Calculated properties

Formula  Symmetry  System  Theory  Remark  Substitution energy [eV]
ZnSe  #119  I at the Se position (ISe), biaxial ε∥ = -1% on (001), doping level 1/16  DFT-PBE  -  1.8
Ge7Si9  #156  Al at the Si position (AlSi) (site 4 of 9), 1/27 substitution  LAK  doubtful: it includes the strain energy of another functional's geometry  0.4
trigonal Se  P3121  Sb substituting for Se, 1 in 27  PBE+D3(BJ)  -  0.0
α-CaH2  -  La at the Ca position (LaCa), 1/8 substitution  PET-OMat-S (machine-learned potential)  -  0.4
GaAlO3  P-1  Pb substituting for Al, 1 in 6  PBE+D3(BJ)  doubtful: it includes the strain energy of another functional's geometry  6.6
moncheite (PtTe2)  -  As at the Te position (AsTe), 1/18 substitution  PET-MAD-S 1.6 (machine-learned potential)  doubtful: it includes the strain energy of another functional's geometry  0.4
GaAlIn2Sb3As  #1  Sn at the In position (SnIn) (next to 1 As and 3 Sb), 1/8 substitution  DFT (LDA)  doubtful: it includes the strain energy of another functional's geometry  0.7
Na5Cl4Br  #12  K at the Na position (KNa) (site 3 of 3), 1/15 substitution  DFT-PBEsol  doubtful: it relaxed to a cell whose proportions differ from the given one's by over 8%  -0.1
AlGa3P4  #38  S at the P position (SP) (next to 4 Ga), 1/16 substitution  vdW-DF-C09  doubtful: it includes the strain energy of another functional's geometry  0.2
NbBiK2O6  #225  Zr at the Bi position (ZrBi), 1/4 substitution  DFT-r2SCAN  -  -7.3
TiHfH4  #166  vanadium at the Ti position, 1/4 substitution  DFT-PBEsol  doubtful: it includes the strain energy of another functional's geometry  1.2
Al3Ni2Co  #164  Sn at the Al position (SnAl) (next to 2 Co and 6 Ni), 1/18 substitution  DFT-PBE  doubtful: it includes the strain energy of another functional's geometry  1.8
KCNS  Pbcm  O substituting for N, 1 in 8  DFT-PBEsol  -  -0.7
chalcopyrite AlCuSe2  -  Be at the Al position (BeAl), 1/8 substitution  DFT (LDA)  -  0.8
GeSiO4  #18  Bi at the Ge position (BiGe), 1/4 substitution  DFT (LDA)  doubtful: it includes the strain energy of another functional's geometry  5.0
1T-TaS2  P-3m1  Br substituting for S, 1 in 18  PBE+D3(BJ)  -  -0.1
AlInPAs  #160  Hg at the In position (HgIn), 1/7 substitution  SevenNet-l3i5 (machine-learned potential)  -  0.9
Mo2Se3Te  #156  N at the Se position (NSe) (site 3 of 3), biaxial ε∥ = -1.5% on (0001), doping level 1/12  DFT (LDA)  doubtful: it includes the strain energy of another functional's geometry  0.6
W2GeSi3  #43  As at the Si position (AsSi) (next to 3 Ge, 2 Si and 5 W), 1/12 substitution  DFT (LDA)  -  1.0
Te  #152  Cl at a substitutional site (ClTe), 1/27 substitution  DFT-PBEsol  doubtful: it includes the strain energy of another functional's geometry  -0.4
Sn3GeO8  #65  Al at the Sn position (AlSn) (site 2 of 2), 1/6 substitution  DFT (LDA)  doubtful: it includes the strain energy of another functional's geometry  -1.9
ZrO2  P42/nmc  Sc substituting for Zr, 1 in 8  PET-OMat-S (machine-learned potential)  -  2.7
GaAlZnSe4  #82  Cd at the Ga position (CdGa), 1/5 substitution  DFT-PBEsol  -  1.3
InScN2  #123  S at the N position (SN) (next to 2 In and 4 Sc), 1/16 substitution  DFT-r2SCAN  -  1.1
tetragonal SnO  -  Li at the Sn position (LiSn), 1/16 substitution  PET-OMat-S (machine-learned potential)  doubtful: it includes the strain energy of another functional's geometry  -1.1
GaK3O3  #12  Ba at the K position (BaK) (6-fold site), 1/12 substitution  PET-OMat-S+D3(BJ) (machine-learned potential)  -  -0.3
Hf2Nb2CN3  Pm  Pb substituting for Nb (next to 2 C and 4 N), 1 in 8  DFT-PBEsol  -  6.7
Al4P2AsSb  #6  Se at the As position (SeAs), 1/4 substitution  SevenNet-0 (machine-learned potential)  -  -0.5
AlCl3  -  Si at the Al position (SiAl) in a sheet, 1/8 substitution  PET-OMat-S (machine-learned potential)  -  3.4
RuB2  #59  Ag at the Ru position (AgRu), 1/16 substitution  DFT (LDA)  doubtful: it includes the strain energy of another functional's geometry  4.6
Mo4S5Te3  #156  Ta at the Mo position (TaMo) (site 4 of 4), 1/16 substitution  PBE+D3(BJ)  -  -0.1
gamma-CuBr  F-43m  Mn substituting for Cu, 1 in 16  optB88-vdW  doubtful: it includes the strain energy of another functional's geometry  1.1